Simulation summary

Crystal	Symmetry	System	Theory	m_Ni at the TS [Bohr magnetons]	V_rel (saddle point) [Å³]	Shortest Ni-N interatomic distance at the saddle point [Å]
N1 Ti2	P42/mnm	vacancy-mediated Ni diffusion, on the Ti sublattice, in a pair with one Ti vacancy	r²SCAN	0.0	-5.9	1.95